1. Ba2 Nb5 O9 (P4/mmm): derived from the RPA on formation and cohesion (on r2SCAN's orbitals) ΔEf per O atom (RPA) -4.91 eV
2. BaZnO2 (P3121): derived from the RPA on formation and cohesion (on r2SCAN's orbitals) ΔEf per O atom (RPA) -4.64 eV
3. wolframite-type scandium orthotantalate (P2/c): derived from the RPA on formation and cohesion (on r2SCAN's orbitals) ΔEf per O atom (RPA) -5.17 eV
4. Ba3 O12 Ta4 (P-6m2): derived from the RPA on formation and cohesion (on r2SCAN's orbitals) ΔEf per O atom (RPA) -4.86 eV